First-principles data

FeRbS2O8 (No. 147), V_O[0] (4-fold site), 36-atom cell; HSEsol (remark: not the ground state); calculated largest Eg near the Fermi energy: 2.771 eV; calculated occupied-unoccupied gap: 2.771 eV; total magnetization of the cell: 15 μ_B; maximum local spin moment: 4.211 μ_B
stannite SnHgCu2Se4 (No. 121), Rh_Cu, 1 in 8; PET-OMat-S (machine-learned potential); substitution energy: 1.16 eV